## MoO$_3$-II (space group P2$_1$/m, No. 11), H substitutional on O (H$_{\mathrm{O}}$) (site 2 of 3), site fraction 1/24
rVV10 results
energy of substitution: 3.5 eV